First-principles data

Calculations on TiAl (space group P4/mmm, no. 123) (with the lattice vectors of MnAl) with PET-OMat-S (machine-learned potential) yield a bulk modulus of 227 GPa. Experimentally, unstrained TiAl (γ, P4/mmm) has a bulk modulus of 110 GPa (298 K).
With GLLB-SC, we obtain for Cd2SeSO8 (space group Amm2, no. 38) (+0.8% equibiaxial strain in (001)) a directionally averaged hole effective mass (harmonic mean) of 2.323 m0.
With PBE, we obtain for CuInW2O8 (space group P2, no. 3) (under uniaxial strain of +1% in the [001] direction) (remark: doubtful) a directionally averaged hole effective mass (harmonic mean) of 2.814 m0.
With LDA, we obtain for VSnS4 (space group P2/m) (remark: not the ground state) a total magnetic moment per atom of 0.0 μ_B/atom.
Calculations on NbP (space group P-6m2, no. 187) with AM05 yield an average DOS within approximately ±0.2 eV of the Fermi level of 0.254 states/eV per atom, a mean magnitude of the group velocity on the Fermi surface of 3.207 10⁵ m/s, a Drude plasma energy ħω_p averaged over directions of 2.298 eV, a Drude plasma frequency for light polarized along c of 2.771 eV, a direction-averaged ρλ of 38.55 10⁻¹⁶ Ω m² and a ρλ perpendicular to the c-axis of 44.44 10⁻¹⁶ Ω m².
Calculations on TaTe2 (space group R-3m, no. 166) with vdW-DF2 yield an average DOS within approximately ±0.2 eV of the Fermi level of 0.771 states/eV per atom and a mean magnitude of the group velocity on the Fermi surface of 3.679 10⁵ m/s.
Calculations on LiBaBi (space group P-6m2, no. 187) with PET-MAD-S 1.6 (machine-learned potential) yield a frequency of the lowest Γ-point optical mode (negative values denote imaginary frequencies) of 69.30 1/cm.
Calculations on high quartz (SiO2) (+2% equibiaxial strain in (11-20)) with PBE yield an E_strain of 6.950 meV per atom and an average of the two in-plane principal stresses (tension taken as positive) of 4.047 GPa.